First-principles data

crystal; system; functional; remark; C_Q (e²qQ/h) of ⁷¹Ga [MHz]
amorphous InGaZnO₄ cooled from the melt at 270 K/ps; Ga atom (bonded to 5 O at 1.86 to 2.19 Å), pristine structure from quench run 2; LAK on r²SCAN geometries; "such values missed their lab check; a learned potential made the glass"; 20.3